DFT-PBE predicts that HfZrO4 (P-4m2) (-0.5% uniaxial strain along [001]) has an average lateral strain of 0.049 %. DFT-r2SCAN gives Pb2ZrTiO6 (Pmm2) (+0.5% biaxial strain in the (001) plane) a largest O–ligand distance in the first coordination shell of 2.127 Å.